DFT results

## Hf3W3C5 (space group Cm)
r2SCAN results
a: 5.473 Å
unit cell dimension b: 9.462 Å
unit-cell parameter c: 5.492 Å
∠(a, c) of the conventional cell: 109.6 degrees

## Ta4NbVC4 (space group C2/m)
r2SCAN results
a: 14.83 Å
unit cell dimension b: 3.121 Å
unit-cell parameter c: 5.399 Å
∠(a, c) of the conventional cell: 97.04 degrees

## InGaS2 (space group R3m), Zn_Ga, substitution level 1/7
PBE+D3(BJ) results
a: 3.747 Å
unit-cell parameter c: 23.12 Å
average nearest-neighbor distance at the 4-coordinate dopant site: 2.433 Å
relative change in volume per atom: -1.013 %

## Cd4Te3Se (space group P-43m), Cl substituting for Te, 1 in 12
PBE results
a: 6.524 Å
average nearest-neighbor distance at the 4-coordinate dopant site: 2.908 Å
relative change in volume per atom: 0.422 %

## CsBC7 (space group Amm2), P_C (site 2 of 5), with 3.57% phosphorus
PBEsol results
a: 5.976 Å
unit cell dimension b: 5.121 Å
unit-cell parameter c: 8.877 Å
average nearest-neighbor distance at the 3-coordinate dopant site: 1.701 Å
relative change in volume per atom: 3.385 %

## ZrSnS4 (space group P2/m), As_S (next to 1 Sn and 2 Zr), substitution level 1/16
rev-vdW-DF2 results
a: 5.724 Å
unit cell dimension b: 3.679 Å
unit-cell parameter c: 6.525 Å
relative change in volume per atom: -0.283 %

## TaRu2Al (space group P4/mmm)
PBE results
a: 3.116 Å
unit-cell parameter c: 6.096 Å
ρ_calc: 11.50 g/cm3
average nearest-neighbor distance: 2.671 Å
minimum nearest-neighbour distance: 2.662 Å

## WMoPt3Al7 (space group P312), Ga_Pt (site 2 of 3), with 11.1% gallium
r2SCAN results
a: 4.968 Å
unit-cell parameter c: 8.453 Å
average nearest-neighbor distance at the 12-coordinate dopant site: 2.776 Å
relative change in volume per atom: 0.594 %

## HfZrN (space group Pmn21)
PBE results
a: 3.276 Å
unit cell dimension b: 5.475 Å
unit-cell parameter c: 5.308 Å
ρ_calc: 9.899 g/cm3
average nearest-neighbor distance: 2.254 Å
minimum nearest-neighbour distance: 2.241 Å

## tungsten disulfide (WS2), P_S in a sheet, substitution level 1/24
PBE results
a: 3.194 Å
out-of-plane distance between the outermost atoms: 3.192 Å
average nearest-neighbor distance at the 3-coordinate dopant site: 2.445 Å
per-atom area change ΔA/A_0: 0.493 %

## InGaAsSb (space group P3m1), Sn_Sb, with 25% tin and +0.5% equibiaxial strain parallel to (0001) in the ordered crystal's frame
PBE results
a: 4.393 Å
unit-cell parameter c: 7.319 Å
average nearest-neighbor distance at the 4-coordinate dopant site: 2.765 Å
relative change in volume per atom: 0.986 %

## Ga2AlN3 (space group Cm)
PBEsol results
a: 11.62 Å
unit cell dimension b: 3.158 Å
unit-cell parameter c: 7.494 Å

## Ta2Si (space group I4/mcm), Sn substituting for Ta, 1 in 16
r2SCAN results
a: 6.207 Å
unit-cell parameter c: 5.040 Å
average nearest-neighbor distance at the 15-coordinate dopant site: 3.051 Å
relative change in volume per atom: 0.844 %

## InGaTe2, Cd_Ga in a sheet, substitution level 1/9
PBE results
a: 4.291 Å
out-of-plane distance between the outermost atoms: 5.340 Å
average nearest-neighbor distance at the 4-coordinate dopant site: 2.851 Å
per-atom area change ΔA/A_0: 1.657 %

## B2 AuZn (space group Pm-3m)
r2SCAN results
a: 3.151 Å
experiment: a = 3.148 Å (β, CsCl type)

## Pb3S2Se (space group C2/m), Bi_Pb (next to 3 S and 3 Se), with 8.33% bismuth
PBEsol results
a: 18.48 Å
unit cell dimension b: 4.209 Å
unit-cell parameter c: 8.436 Å
average nearest-neighbor distance at the 6-coordinate dopant site: 2.904 Å
relative change in volume per atom: -0.170 %

## Fe5PtNi4 (space group P4/mmm), Mn_Fe (site 2 of 3), with 10% manganese
PBEsol results
a: 2.553 Å
unit-cell parameter c: 17.56 Å
average nearest-neighbor distance at the 12-coordinate dopant site: 2.516 Å
relative change in volume per atom: 0.465 %

## In2Ga2AlSb5 (space group Cm), Hg_In (site 2 of 2), substitution level 1/6
PBE results
a: 15.00 Å
unit cell dimension b: 4.497 Å
unit-cell parameter c: 11.03 Å
average nearest-neighbor distance at the 4-coordinate dopant site: 2.817 Å
relative change in volume per atom: -0.386 %

## tantalum pentoxide (Ta2O5) (space group Pmmn), Hf_Ta, with 25% hafnium
PBEsol results
a: 3.875 Å
unit cell dimension b: 13.15 Å
unit-cell parameter c: 3.890 Å
average nearest-neighbor distance at the 6-coordinate dopant site: 2.061 Å
relative change in volume per atom: 2.468 %

## Hf2ZrSe4Te2 (space group P3m1), I_Se (site 4 of 4), substitution level 1/16
r²SCAN+D3(BJ) results
a: 3.822 Å
unit-cell parameter c: 19.38 Å
average nearest-neighbor distance at the 3-coordinate dopant site: 2.970 Å
relative change in volume per atom: 1.303 %

## Zn2SSe (space group P3m1), Cd_Zn (next to 1 S and 3 Se), substitution level 1/18
r2SCAN results
a: 3.918 Å
unit-cell parameter c: 6.443 Å
average nearest-neighbor distance at the 4-coordinate dopant site: 2.566 Å
relative change in volume per atom: 1.420 %

## HfZrC (space group Pmn21), Mo substituting for Hf, 1 in 8
r2SCAN results
a: 3.357 Å
unit cell dimension b: 5.432 Å
unit-cell parameter c: 5.419 Å
average nearest-neighbor distance at the 3-coordinate dopant site: 2.171 Å
relative change in volume per atom: -1.833 %

## GaAl2Sb3 (space group Cm)
PBEsol results
a: 7.532 Å
unit cell dimension b: 13.05 Å
unit-cell parameter c: 7.533 Å
ρ_calc: 4.653 g/cm3
average nearest-neighbor distance: 2.657 Å
∠(a, c) of the conventional cell: 109.4 degrees

## In2B3N5 (space group Imm2), C_N (site 1 of 3), with 10% carbon
r2SCAN results
a: 2.847 Å
unit cell dimension b: 14.27 Å
unit-cell parameter c: 4.459 Å
average nearest-neighbor distance at the 3-coordinate dopant site: 1.703 Å
relative change in volume per atom: 0.650 %